Crystal & Space group & System & Theory & Remark & Result \\
\hline
Cd$_2$Hg$_3$Se$_3$Te$_2$ & Cm & chlorine-for-selenium substitution (ClSe) (site 3 of 3), site fraction 1/9 & AM05 & - & calculated E$_{gap}$ (HOMO-LUMO) 0.000 eV \\
AuAgSb & F-43m & (110) surface, 13.6 Å film & DFT (r2SCAN) & - & mean distance to the closest neighbouring atom 2.728 Å; film thickness t from the outermost nuclear positions 12.17 Å; closest atom–atom distance 2.661 Å \\
La3HfBi5 & P63/mcm & Y substituting for La, 1 in 12 & PET-OMAD-S (machine-learned potential) & - & ΔE$_{sub}$ 0.17 eV \\
Zr5Pb3Se & P63/mcm & Te substituting for Se, 1 in 4 & DFT-LDA & doubtful: it includes the strain energy of another functional's geometry & ΔE$_{sub}$ 1.82 eV \\
Mo$_2$SeTe$_3$ & Pm & - & HSE06+D3(BJ) & - & calculated band gap 0.00 eV \\
WMo3Se4Te4 & Cm & sheet, 3 layers & rVV10 & doubtful & E$_{vac}$ − E$_{VBM}$ 5.53 eV \\
6R-TaS$_2$ & R3m & magnesium-for-tantalum substitution (MgTa) (site 1 of 2), site fraction 1/8 & rVV10 & - & near-Fermi-level density of states (DOS, window half-width ≈ 0.4 eV) 0.436 states/eV per atom \\
NbMoS$_2$Se$_2$ & C2/m & atomically thin sheet, 1-layer slab & DFT-LDA & - & near-Fermi-level density of states (DOS, window half-width ≈ 0.2 eV) 0.588 states/eV per atom \\
CuGe4 & P3121 & - & DFT-LDA & - & near-Fermi-level density of states (DOS, window half-width ≈ 0.4 eV) 0.407 states/eV per atom \\
Ca2MgPd3Sb4 & P-4m2 & Sc substituting for Ca, 1 in 8 & SG4 & - & near-Fermi-level density of states (DOS, window half-width ≈ 0.4 eV) 0.350 states/eV per atom \\
Mg$_4$RhNi & P4/mmm & - & hybrid DFT (HSE06) & - & calculated band gap 0.00 eV \\
Sc$_6$AlN$_7$ & I4/mmm & carbon-for-nitrogen substitution (CN) (site 2 of 4), C doping level: 7.14% & DFT (PBEsol) & - & calculated E$_{gap}$ (HOMO-LUMO) 0.000 eV \\
MnAl & P4/mmm & bismuth-for-manganese substitution (BiMn), Bi doping level: 12.5% & DFT (r2SCAN) & - & near-Fermi-level density of states (DOS, window half-width ≈ 0.4 eV) 0.490 states/eV per atom; spin polarization around the Fermi energy -23.17 %; total magnetization of the cell 19.25 μ_B; highest spin magnetic moment among all atomic sites 3.056 μ_B \\
Ta$_3$V$_3$Nb & R$\bar{3}$ & - & DFT (PBEsol) & - & near-Fermi-level density of states (DOS, window half-width ≈ 0.4 eV) 1.514 states/eV per atom; formation energy referenced to the R$\bar{3}$ phases of Ta$_6$Nb and V$_6$Nb 18.81 meV/atom \\
Mg6LaIn2 & P4/mmm & neutral La vacancy, 36-atom cell & DFT (r2SCAN) & - & near-Fermi-level density of states (DOS, window half-width ≈ 0.4 eV) 0.398 states/eV per atom \\
Cd2Sn2As3Sb & C2 & P substituting for As (site 1 of 2), 1 in 12 & GAM & doubtful: it includes the strain energy of another functional's geometry & ΔE$_{sub}$ 0.14 eV \\
TiMo$_2$Se$_6$ & P3m1 & arsenic-for-selenium substitution (AsSe) (site 6 of 6), site fraction 1/24 & rVV10 & - & near-Fermi-level density of states (DOS, window half-width ≈ 0.4 eV) 0.369 states/eV per atom \\
Mg$_7$Pd$_2$Ag(11$\bar{2}$0) & P3m1 & thickness t = 4.6 Å & DFT (r2SCAN) & - & work function φ 3.56 eV \\
Rh$_3$Zn$_2$Al(010) & Cmmm & thickness t = 12.6 Å & DFT (PBEsol) & - & work function φ 4.91 eV \\
B2 PdAl & Pm-3m & Bi substituting for Pd, 1 in 16 & DFT (PBEsol) & doubtful & ΔE$_{sub}$ 4.11 eV \\
Zr$_3$Ge$_2$ & P4/mbm & - & PET-OMat-S (machine-learned potential) & - & formation energy per atom -0.83 eV per atom \\
La$_3$Y$_2$Sc$_4$Ga$_6$ & F222 & - & PET-MAD-S 1.6 (machine-learned potential) & - & incompressibility 59 GPa \\
MgSn$_4$ZnO$_6$ & - & neutral magnesium on the tin site (MgSn) (site 3 of 4) in a sheet, pure-element reservoirs, 36-atom supercell & DFT-LDA & doubtful: it includes the strain energy of another functional's geometry & formation energy -2.26 eV \\
Sr$_5$N$_2$S$_2$(010) & C2/m & thickness t = 9.7 Å & optB88-vdW & - & conduction band minimum below the vacuum level 2.52 eV \\
Nb$_2$Ru & I4/mmm & - & optB88-vdW & doubtful: it includes the strain energy of another functional's geometry & formation energy per atom -0.17 eV per atom \\
NiNb$_2$S$_6$ & C2/m & neutral niobium self-interstitial (Nb$_{i}$), pure-element reservoirs, 27-atom supercell & hybrid DFT (HSE06) & doubtful: it includes the strain energy of another functional's geometry & formation energy -0.71 eV \\
Sc$_3$Zr(110) & P4/mmm & thickness t = 4.5 Å & DFT (r2SCAN) & - & surface energy per unit area 1.19 J/m^2 \\
Cs$_4$KCuO$_2$S & P4/mmm & - & GAM & - & calculated band gap 0.59 eV \\
Ag2ZnSiS4 & Pmn21 & Ga substituting for Si, 1 in 4 & DFT (r2SCAN) & - & ΔE$_{sub}$ 0.71 eV \\
Pd$_2$P & P31m & neutral palladium vacancy (VPd) (4-fold site), 27 atoms/cell & DFT-LDA & - & near-Fermi-level density of states (DOS, window half-width ≈ 0.4 eV) 0.525 states/eV per atom \\
MgZn$_4$O$_5$ & R3m & nitrogen-for-oxygen substitution (NO) (site 2 of 5), site fraction 1/20 & DFT (r2SCAN) & - & ΔE$_{sub}$ 4.72 eV \\
FeNiB & Pnma & gallium-for-boron substitution (GaB), Ga doping level: 12.5% & DFT (PBEsol) & - & near-Fermi-level density of states (DOS, window half-width ≈ 0.4 eV) 0.649 states/eV per atom; spin polarization around the Fermi energy -42.40 %; total magnetization of the cell 18.96 μ_B; highest spin magnetic moment among all atomic sites 2.315 μ_B \\